DFT results

Task: estimate the DFT (PBE) result for ordered Sn<sub>0.5</sub>Ge<sub>0.5</sub>Te (R-3m).
Answer: cell volume per atom 29.8 Å3/atom